Computed values

Calculations on gaseous CI2⁺ (doublet, cation of: diiodomethylene) with ωB97X-D3(BJ) yield a Hirshfeld charge on C of 0.00 e, a charge on each iodine atom by Hirshfeld partitioning of 0.50 e, a net Hirshfeld spin population at the C site of 0.61 and a spin population (Hirshfeld) of each iodine atom of 0.20.
Calculations on gaseous CH2FBr (name: bromofluoromethane) with ωB97X-D3(BJ) yield a Hirshfeld charge on C of 0.03 e, a charge on each hydrogen atom by Hirshfeld partitioning of 0.06 e, a Hirshfeld charge on F of -0.10 e and a Hirshfeld charge on Br of -0.05 e.
With ωB97X-D3(BJ), we obtain for gaseous CHF3 (name: trifluoromethane) a Hirshfeld charge on C of 0.20 e, a Hirshfeld charge on H of 0.07 e and a charge on each fluorine atom by Hirshfeld partitioning of -0.09 e.
Calculations on gaseous CHFCl2 (name: dichlorofluoromethane) with ωB97X-D3(BJ) yield a Hirshfeld charge on C of 0.08 e, a Hirshfeld charge on H of 0.07 e, a Hirshfeld charge on F of -0.08 e and a charge on each chlorine atom by Hirshfeld partitioning of -0.03 e.
With ωB97X-D3(BJ), we obtain for gaseous COBr (name: bromooxocarbon) a Hirshfeld charge on C of 0.14 e, a Hirshfeld charge on O of -0.10 e, a Hirshfeld charge on Br of -0.04 e, a net Hirshfeld spin population at the C site of 0.37, a net Hirshfeld spin population at the O site of 0.12 and a net Hirshfeld spin population at the Br site of 0.52.
Calculations on gaseous CHFClI (name: chlorofluoroiodomethane) with ωB97X-D3(BJ) yield a Hirshfeld charge on C of 0.03 e, a Hirshfeld charge on H of 0.07 e, a Hirshfeld charge on F of -0.08 e, a Hirshfeld charge on Cl of -0.03 e and a Hirshfeld charge on I of 0.01 e.
With ωB97X-D3(BJ), we obtain for gaseous CS⁺ (doublet, cation of: carbon monosulfide) a Hirshfeld charge on C of 0.38 e, a Hirshfeld charge on S of 0.62 e, a net Hirshfeld spin population at the C site of 1.04 and a net Hirshfeld spin population at the S site of -0.04.
Calculations on gaseous H2CS⁺ (doublet, cation of: thioformaldehyde) with ωB97X-D3(BJ) yield a Hirshfeld charge on C of 0.12 e, a Hirshfeld charge on S of 0.56 e, a charge on each hydrogen atom by Hirshfeld partitioning of 0.16 e, a net Hirshfeld spin population at the C site of 0.01, a net Hirshfeld spin population at the S site of 0.91 and a spin population (Hirshfeld) of each hydrogen atom of 0.04.